First-principles data

1. CuZn2AlS4 (I-42m): r2SCAN V_zz(Cu) 1.28 ×10²¹ V/m², quadrupole asymmetry parameter for copper 0.00, absolute value of the nuclear quadrupole coupling constant of copper 6.80 MHz, highest-frequency Cu NQR line 3.40 MHz, V_zz(Zn) -0.32 ×10²¹ V/m², quadrupole asymmetry parameter for zinc 0.00
2. Li3USn2Te6 (C2/m): r2SCAN+rVV10 net magnetic moment μ 0.00 Bohr magnetons per atom
3. Nb2Ni3Rh3 (Pmmm): r2SCAN K_0 249 GPa
4. NaLi2Cu2O4 (C2/m): r2SCAN elastic stiffness C46 -21.8 GPa
5. TlCuF3 (I4/mcm): r2SCAN minimum copper–fluorine bond distance d_min 1.88 angstrom, minimum thallium–fluorine bond distance d_min 2.91 angstrom
6. SrAgGa2Al (I-4m2): r2SCAN elastic stiffness C11 119 GPa, elastic stiffness C12 19.9 GPa, elastic stiffness C13 45.6 GPa, elastic stiffness C33 117 GPa, elastic stiffness C44 42.6 GPa, elastic stiffness C66 30.6 GPa
7. Ca3Ga2P4 (C2/c): r2SCAN V_zz(Ga) 2.01 ×10²¹ V/m², quadrupole asymmetry parameter for gallium 0.74, absolute value of the nuclear quadrupole coupling constant of gallium 8.31 MHz, highest-frequency Ga NQR line 4.52 MHz
8. ScCo4In (F-43m): r2SCAN optical absorption per unit volume of a small spherical particle in water between 400 and 700 nm 15 μm²/μm³, optical absorption per unit volume of a small spherical particle in water between 700 and 1350 nm 5.4 μm²/μm³